Calculated properties

Si-terminated PtSi(011) surface with one Si atom at 1.9 Å depth replaced by Zn, axes b < a < c / BEEF-vdW on rescaled rev-vdW-DF2 geometries (remark: the same calculation in rev-vdW-DF2 missed its lab check on pure metals) / energy to replace one silicon atom with zinc using the elemental solids as reservoirs 0.28 eV / impurity segregation energy, E(this site) − E(same site type 5.1 Å deep) 0.42 eV
one F atom filling a monovacancy 4.6 Å beneath the W(100) surface, F relaxes off the site / BEEF-vdW on rescaled rev-vdW-DF2 geometries (remark: the same calculation in rev-vdW-DF2 missed its lab check on pure metals) / formation energy of substitutional F on the W site relative to HF(g) − 1/2 H₂(g) and W(s) 5.21 eV